Calculated properties

[r2SCAN] silicon (Fd3̄m), Be_Si at the 60° perfect dislocation, Burgers vector 1/2⟨110⟩, line along ⟨110⟩, glide plane (111), core structure: glide set, with a 5/7 ring and its core atoms paired along the line, one defect per 15.4 Å of line: nearest-neighbor distance of Be in bulk, q = -2 = 2.21 Å, Löwdin partial charge of Be in the bulk for the -2 charge state = 1.36 e
[r2SCAN] diamond-cubic germanium, (C_{Ge}–As_{Ge}) defect complex, at the measured lattice, charge -1, C3v symmetry, local vibrational mode: the only one, 2-fold degenerate (remark: the cell may be too small; may depend on the cell's size and k-points): proportion of the vibrational mode's kinetic energy localised on the carbon of the defect = 0.93, squared amplitude of the normalized mass-weighted eigenvector on a Ge atom 1.96 Å from the defect C, largest of 3 such values = 0.02, mode KE fraction on one Ge at 1.96 Å from defect C (2nd highest of 3 values) = 0.02, 3rd largest fractional contribution to the mode kinetic energy among the 3 Ge neighbors 1.96 Å away from the C of the defect = 0.02
[r2SCAN] an Al vacancy near the interface of pseudomorphic Al0.5Ga0.5N on GaN(0001), 4.1 Å into the Al0.5Ga0.5N from interface 1, the Ga face, (0001), of GaN against Al0.5Ga0.5N, at a site bonded to 4 N (remark: one site in one model; a broken-symmetry spin state; the same calculation in HSE06 missed its lab check): effective U for charge state 0 = 0.90 eV
[r2SCAN] TiSi2 (Cmcm), interstitial Br, most stable site, Br takes a site of Si and pushes that atom out, Br next to 6 Ti and 7 Si, host Si displaced off the lattice sites, Br taken from Br2 gas (remark: not checked against measurements; the lowest interstitial has a host atom off its site, which may take a high barrier to reach): solution energy E_sol excluding zero-point energy = 7.34 eV, ZPE-corrected solution energy = 7.36 eV
[LAK on r2SCAN geometries] amorphous Ga-Zn oxide (Ga:Zn = 5:1), O atom (bonded to 3 Ga; 3.27 Å from the defect) at an O vacancy holding one H (charge -1; as H on metal; the missing O was bonded to 2 Ga and 2 Zn; nearest metals Zn at 1.6 Å, Ga at 1.8 Å, Ga at 2.1 Å, Zn at 2.2 Å and Ga at 3.2 Å) (remark: such values missed their lab check; a learned potential made the glass; metals trap two of the electrons): ¹⁷O quadrupole coupling C_Q (eQV_zz/h) = -5.19 MHz
[r2SCAN+rVV10] a bilayer of WSiGeN4 (N-Si-N-W-N-Ge-N from the bottom) sliding from AbBcBbA BaAcAaB to AbBcBbA CbBaBbC stacking, sites lettered from the bottom, anions in capitals (remark: not checked against measurements): sliding barrier (out of AbBcBbA CbBaBbC stacking) = 1.15 meV per unit cell, peak interlayer shear stress (out of AbBcBbA BaAcAaB stacking) = 1257 MPa
[r2SCAN on HSE06 geometries] baddeleyite-type hafnium oxide, (Ta_{Hf}–C_{O}) defect complex, charge 0, spin 1/2, on the O site with 4 Hf at a mean 2.20 Å, about C1 symmetry, nucleus: Hf with 6 O at 2.03 to 2.25 Å and 1 C at 2.34 Å, 2.34 Å from the atom with the most spin (remark: this charge is never the stable one): ∫(ρ↑ − ρ↓) dV over the atom's Voronoi cell = 0.072 electrons
[PBEsol] WC-type tantalum nitride, (V_{Ta}–W_{Ta}) defect complex, in the lowest-energy configuration along its migration path (remark: not checked against measurements): local moment of the impurity atom = 0.0 Bohr magnetons, defect-induced magnetic moment change ΔM = 0.0 Bohr magnetons
[r2SCAN ΔSCF on r2SCAN+rVV10 geometries] bare Al(111), C atom (bonded to H, 2 C and Zr; one of 5 alike) of intact adsorbed ZrCp(NMe2)3, coverage 0.91 per nm² (remark: its lab check passed, but had no case like this; partly dissociated, with a bond stretched by over 18%): E_B(C 1s) (E_F = 0, calibrated to one experimental line) = 285.09 eV
[LDA] parallel MgCl₂-on-PtSe₂ heterobilayer sliding from the AbC AbC to the AbC BcA configuration, stacking listed bottom to top, anions in uppercase, layers strained to a common in-plane lattice constant (remark: not checked against measurements; the LDA lacks long-range dispersion): interlayer binding energy (in AbC BcA stacking) = 7.76 meV/Å²
[r2SCAN ΔSCF on r2SCAN+rVV10 geometries] bare anatase TiO2(101), surface Ti atom (bonded to 5 O, and to O of the adsorbate; 0.9 Å below the adsorbate-free surface's top heavy atom; one of 2 alike) beside intact adsorbed Mo(CO)6, coverage 0.86 per nm² (remark: its lab check passed, but had no case like this; less sure for a transition metal in a compound): initial-state part of BE(Ti 2p3/2) − BE(substrate Ti 2p3/2) = -0.32 eV
[r2SCAN+rVV10] (0001) surface of β-Si₃N₄ bearing 6.0 NH₂ and 6.0 NH per square nanometer, band of the N-C stretch of CH2 bonded to C and N (mixed with the N-C stretch of CH3 bonded to N; the higher in wavenumber of 2 such; 3 modes per cell) at the reacting site after the step N-H* + Hf(NEtMe)4 → N-Hf(NEtMe)3* + HNEtMe, cell covering 1.5 square nanometres (remark: such values missed their lab check in r2SCAN+rVV10; the product may have lower forms): harmonic vibrational frequency (intensity-weighted average) = 1158 1/cm
[r2SCAN+rVV10 on r2SCAN geometries] extra tungsten atom in porous organosilicate glass (SiCOH) with a 2:3 methyl-to-Si ratio, total charge +1, sample mean over the set of cells (remark: not checked against measurements; the glass is a bond-switching model; a saddle is unconfirmed; an electronic state is unsure; a lower path may be missing): barrier for 10 Å migration out of its deepest site = 2.52 eV
[LAK with a full core hole on r2SCAN geometries] amorphous 3:1:1 indium-gallium-zinc oxide, O atom (neighbours Zn at 2.02 Å (which has 5 O), In at 2.18 Å (6 O), In at 2.25 Å (6 O), In at 2.25 Å (6 O)), sample 7, generated by quenching, no defect introduced, smeared by 1 eV, energy axis anchored to the peak position measured for ZnO (remark: not checked against measurements; a learned potential made the glass): cross section at the 1st of 2 maxima in the O K-edge NEXAFS spectrum = 1.42 Mb, peak absorption cross section at the oxygen K edge (2nd peak out of 2) = 0.71 Mb
[r2SCAN] amorphous 1:3:6 indium-gallium-zinc oxide, Ga atom (bonded to 4 O at 1.84 to 1.89 Å), undefected host, quenched structure no. 5 (remark: such values missed their lab check; a learned potential made the glass): C_Q (e²qQ/h) of ⁷¹Ga = 20.8 MHz, asymmetry η_Q of the quadrupole coupling tensor = 0.63
[r2SCAN] heavily Cd-doped InAlP₂ (P-4m2) with 3.12% substitution on the Al sublattice (3.4×10²⁰ cm⁻³), ordered alloy host, periodically repeated neutral impurities of -42m point symmetry, r2SCAN lattice of the dopant-free host (remark: not checked against measurements): average first-shell distance around cadmium = 2.539 Å, off-centre displacement of cadmium = 0.00 Å, average nearest-neighbor distance of the replaced atom in the undoped crystal = 2.389 Å
[HSE06 ΔSCF on r2SCAN geometries] disilicon dinitride oxide (Cmc2₁), (Hᵢ–V_{O}) defect complex, charge +1, atom: O with 2 Si at 1.62 Å, 3.2 Å from the defect (remark: such values missed their lab check; the H fills the vacancy): binding-energy shift of the O 1s photoemission peak from its position in the defect-free material = 0.67 eV
[r2SCAN+rVV10] molybdenum (211) surface, bare before adsorption, with 2.1 × 10¹⁴ S atoms/cm² adsorbed, simulation cell with a 0.97 nm² cross-section parallel to the surface (remark: r2SCAN+rVV10's magnetism here may be an artefact): initial mean Bader charge of surface Mo later bonded to 1 added S = -0.05 e, mean QTAIM (Bader) atomic charge of surface Mo in the modified surface, 1 added S attached = 0.15 e, starting mean length of the surviving Mo–Mo back bonds at surface Mo to which 1 added S will be bonded = 2.679 Å, mean bond distance from surface Mo carrying 1 added S to its back-bonded Mo neighbours, intact bonds, after modification = 2.689 Å
[HISS + transition-state theory with r2SCAN prefactors] hydrogen interstitial (H_i) in amorphous Ga₂O₃, simulation cell of 180 atoms, sample ID 6 (remark: a learned potential made the glass; the activation energy is too high, to judge by measurements): lg(D_0 / cm² s⁻¹), charge state +1, Arrhenius fit over 100–400 °C = -1.5
[rev-vdW-DF2] Sc_Si in RhSi(011) (MnP type, Si termination, depth 1.4 Å), lattice constants ordered b < a < c: h_Sc above the clean-surface top atomic plane = -1.53 Å, off-center displacement of Sc = 0.53 Å, shortest Sc–Rh distance = 2.53 Å, shortest Sc–Si distance = 2.75 Å, Bader effective charge of Sc = 1.42 e, maximum relaxation distance of any host atom = 0.54 Å
[PBEsol] a single W adatom on one layer of pseudomorphic Ru on Ta(110) (remark: the same calculation in r2SCAN+rVV10 missed its lab check on metal adatoms; the adatom is metastable, as it's lower once it enters or rearranges the surface; the adatom is partly embedded, or the surface buckles under it; the clean slab's structure differs between functionals; the added element's arrangement is assumed): E_ads (vs. isolated atom, negative = bound) = -8.180 eV
[r2SCAN ΔSCF on r2SCAN+rVV10 geometries] α-cristobalite SiO2(101) with 4.9 single silanols per nm², C atom (in C12H34N4Zr; bonded to 3 H and N; C-N 1.45 Å) of reacted Zr(NEtMe)4 (turned into C12H34N4Zr (with H2 from the slab, on O)), coverage 0.61 per nm² (remark: not checked against measurements; other products may be lower): C 1s BE shift relative to the average over 4 C atoms with 3 H and one N neighbor in free Zr(NEtMe)4 molecules = 1.20 eV, initial-state part of the C 1s shift (relative to C bonded to 3 H and N in gaseous Zr(NEtMe)4, a mean over 4 such atoms) = 1.67 eV, final-state (screening) part of the C 1s shift (relative to C bonded to 3 H and N in gaseous Zr(NEtMe)4, a mean over 4 such atoms) = -0.47 eV
[DD-r2SCAN] wurtzite gallium nitride (P6₃mc), (Ca_{Ga}–Ca_{Ga}) defect complex, most stable geometry for each charge state (remark: the pair may not be bound; not checked against measurements): relaxation volume in charge state -2 with the Fermi level at the valence band maximum = 22.7 Å^3, ΔV_rel (q = -2, E_F = E_C) = 10.6 Å^3, biaxial strain coefficient of the formation energy ((001) plane, tensile strain positive) in charge state -2, Fermi energy at the valence-band maximum = -500 meV/%, lowest slope of formation energy vs. tensile strain among defect orientations, uniaxial stress along [100], charge -2, Fermi level at the valence band maximum = -171 meV/%, max ∂E_form/∂ε for [100] uniaxial stress, tension positive, maximum taken over orientations, charge state q = -2, ε_F = VBM = -167 meV/%
[r2SCAN] amorphous 10:1:1 indium-gallium-zinc oxide, 11 non-hydroxyl O atoms (those within 4 Å of the defect) at interstitial H (charge +1; as a hydroxyl; nearest metals Ga at 2.4 Å, In at 2.6 Å, In at 2.8 Å, In at 2.9 Å and Zn at 3.2 Å) (remark: not checked against measurements; a learned potential made the glass; includes a lasting rearrangement of the glass; without the cell's charged background, about 0.2 eV higher per unit of positive charge): mean initial-state chemical shift in O 1s binding energy with respect to the same sites in the defect-free host = 0.00 eV
[HSE06 on r2SCAN geometries] amorphous 2:1:1 indium-gallium-zinc oxide, O atom (bonded to 2 Ga and 1 Zn; to 2 Ga and 2 Zn without the defect; 3.10 Å from the defect) at interstitial H (charge -1; as H on metal; nearest metals In at 1.8 Å, Ga at 1.9 Å, Ga at 2.7 Å, Ga at 3.2 Å and In at 3.2 Å) (remark: such values missed their lab check; a learned potential made the glass; the structure isn't a minimum in HSE06; usually not the lowest form at this charge; includes a lasting rearrangement of the glass): ¹⁷O quadrupole coupling C_Q (eQV_zz/h) = 5.07 MHz
[HSE06 on r2SCAN geometries] amorphous 1:3:2 indium-gallium-zinc oxide, O atom (bonded to 1 In and 2 Zn; to 1 In and 3 Zn without the defect; 3.45 Å from the defect) at an O vacancy with one H 3.9 Å away (charge -1; as H on metal; the missing O was bonded to 2 Ga and 1 Zn; the metals nearest to the vacant site are Zn at 1.2 Å, Ga at 1.8 Å, Ga at 2.2 Å, Zn at 3.1 Å and Zn at 3.6 Å) (remark: such values missed their lab check; a learned potential made the glass; metals trap two of the electrons, and in HSE06 such forms are almost never as stable as charge +1; includes a lasting rearrangement of the glass): ¹⁷O quadrupole coupling C_Q (eQV_zz/h) = -6.01 MHz
[optB88-vdW//rev-vdW-DF2] MeCpH adsorbed on Si-terminated HfSi(210) (axes b < c < a), MeCpH: 1-methylcyclopentadiene (remark: the same calculation in rev-vdW-DF2 missed its lab check on binding energies): harmonic ΔG_ads at 200 °C, 10 Pa = 0.17 eV, harmonic ΔG_ads at 300 °C, 10 Pa = 0.45 eV, harmonic ΔG_ads at 400 °C, 10 Pa = 0.73 eV
[PBEsol ΔSCF on HSE06 geometries] SiO₂/Si(001) stack (structure 3), O atom (bonded to 2 Si at 1.61 to 1.62 Å with an angle of 156°; 4.1 Å from the defect's centre; 0.3 Å into the amorphous SiO2 from the interface) at a Si vacancy with added 3 H (charge +1; 3.3 Å into the Si from the interface) in a stack (remark: atoms' shifts narrowly missed their lab check; one small model of the interface; a final state kept from drawing electrons into an empty level): O 1s binding energy shift with respect to the same atom without the defect = 0.20 eV, initial-state term of ΔE_B(O 1s) relative to the same atom in the defect-free model = 0.20 eV, screening part of the defect-induced O 1s core-level shift (same atom, with vs. without the defect) = 0.00 eV
[rev-vdW-DF2] bare tetragonal SrTiO3(001), SrO-ended, ordered monolayer of the phosphonic acid C18H39O3P (R-PO(OH)2 → RPO3H* + H*, R = octadecyl, H* on a surface anion), molecular coverage 2.2 nm⁻², 2 per periodic cell (remark: this kind of calculation missed its lab check; such tilts were far too large; protons moved, so the layer isn't quite the equation's product; includes a rearrangement of the surface): mean chain tilt from the substrate normal = 67 °
[a mean-field microkinetic model on RPBE//rev-vdW-DF2 (worse than guessing on published processes)] thermal ALD of NiAl on Al-terminated NiAl(100) from Ni(EtCp)2, then AlH(CH3)2, doses: 10 Pa for 2 s then 100 Pa for 10 s, with 5 s purges (remark: this model missed its lab check; the model has no sink for the precursor's carbon, so any that stays limits growth; saturation is unsure, as dense layers rebuild the surface; no growth of NiAl; that may be false, as this functional puts deposition too far uphill): net Al GPC at 100 °C = 0.13 atoms/nm², net Ni GPC at 100 °C = 0.00 atoms/nm²
[HSE06 ΔSCF on r2SCAN geometries] C-type scandium oxide, (Zr_{Sc}–Zr_{Sc}) defect complex, charge 0, on the Sc site with 6 O at 2.08 to 2.16 Å, atom: Zr with 6 O at 2.07 to 2.31 Å, part of the defect (remark: such values missed their lab check, which had only other elements): Zr 3d core-level binding energy shift relative to substitutional Zr on the Sc site in charge state +1 = -1.78 eV
[LAK on r2SCAN geometries] amorphous In-Ga-O with In:Ga = 2:1, In atom (with a share of the trapped electrons; neighbours O at 2.12, 2.21, 2.26, 2.31 and 2.48 Å; nearest metal Ga at 2.77 Å; 2.0 Å from the defect) at an O vacancy (charge 0; the missing O was bonded to 2 In and 1 Ga; nearest metals Ga at 1.6 Å, In at 2.0 Å, In at 2.6 Å, In at 3.1 Å and In at 3.4 Å) (remark: such values missed their lab check, which had only other elements; a learned potential made the glass; the sign means little, as η is near 1): indium-115 quadrupolar coupling C_Q = -70 MHz, asymmetry η_Q of the quadrupole coupling tensor = 0.75